Calculated properties

[r2SCAN+rVV10] Tl2SiF6 in P-3m1: magnetic moment per atom = 0.00 μB/atom
[DFT-r2SCAN] HfTaW2C in P4/mmm: shear modulus of elasticity = 122 GPa, Young's modulus of elasticity = 316 GPa
[DFT-r2SCAN] AlGe2Si2As in P3m1, no. 156, temperature: 300: largest principal value of the r2SCAN BTE lattice thermal conductivity tensor at 300 K = 97.38 W/m·K, average LTC at 300 K excluding isotope scattering, from r2SCAN Boltzmann transport calculations = 115.48 W/m·K, Γ_4ph/Γ_total of heat-carrying phonons at 300 K (r2SCAN, BTE) = 12.5 %, phonon mean free path at which the normalized cumulative κL reaches 0.5 (BTE with r2SCAN, T = 300 K) = 557.1 nm, κph,a (300 K, r2SCAN BTE) = 97.38 W/m·K, BTE-calculated b-direction phonon thermal conductivity κph at 300 K in r2SCAN = 97.38 W/m·K
[DFT-r2SCAN] ThNF in R-3m, no. 166: bulk elastic modulus = 147 GPa
[DFT-r2SCAN] BN in Pm-3n, no. 223: magnetic moment per atom = 0.00 μB/atom
[DFT-r2SCAN] Sr3CaAl2Ir2SbAsO6 in P4mm, no. 99: magnetic moment per atom = 0.00 μB/atom
[r2SCAN+U] beta-BiFeO3, (110) surface: E_surf = 0.88 J m⁻²
[phonons at Γ and the response to a field (r2SCAN)] Ag2BeGeO4 in I-4, no. 82: ε_static as supplied to AMSET = 10.4, effective polar optical phonon energy = 47 meV
[DFT-HSE06] AgZn4Pd2AuO8 in Pmmm, no. 47: atomic volume = 12.8 Å³/atom
[DFT-r2SCAN] Ag3Zn3In in I4mm, no. 107, (001) surface: E_surf = 0.73 J m⁻²
[phonons at Γ and the response to a field (r2SCAN+rVV10)] KBiTeSe in R3m, temperature: 900, bands: hse06, carriers: holes, doping: 19: ε_static as supplied to AMSET = 34.2, effective polar optical phonon energy = 19 meV
[DFT-r2SCAN] Ba4AlTaO8 in P21/c, no. 14, temperature: 300: Γ_4ph/Γ_total of heat-carrying phonons at 300 K (r2SCAN, BTE) = 9.5 %, phonon mean free path at which the normalized cumulative κL reaches 0.5 (BTE with r2SCAN, T = 300 K) = 14.3 nm
[evGW0] MgInAlS4 in Imma, no. 74: computed bandgap energy = 2.65 eV
[Boltzmann equation in r2SCAN+rVV10, with Tl's mass set to 114.8] TlIn3P4 in P-43m, no. 215, temperature: 300, mass of: Tl, mass: 114.8: directionally averaged κL at 300 K from the r2SCAN phonon BTE with one element's mass altered = 33.91 W/m·K, largest eigenvalue of κ_lat (r2SCAN, phonon BTE, T = 300 K, one element's mass altered) = 33.91 W/m·K, lowest directional κL at 300 K (r2SCAN, phonon BTE, mass of one element altered) = 33.91 W/m·K, r2SCAN-BTE phonon thermal conductivity anisotropy factor (highest/lowest direction) at 300 K after changing the atomic mass of one element = 1.00, direction-averaged κL at 300 K without isotope scattering (r2SCAN phonon BTE, modified atomic mass for one element) = 34.10 W/m·K, mean relative phonon linewidth at 300 K (BTE, r2SCAN, one element's mass changed) = 0.32 %
[phonons alone in PBEsol, with the spins held in order, at 300 K] Fe3AlSn2 in P6/mmm, no. 191: electron-phonon resistivity ρe-ph at T = 300 K = 24.02 uOhm cm, electron MFP for e-ph scattering ℓe-ph(300 K) = 10.4 nm
[DFT-PBEsol] Zr4RhN2 in I4/mmm: bulk elastic modulus = 197 GPa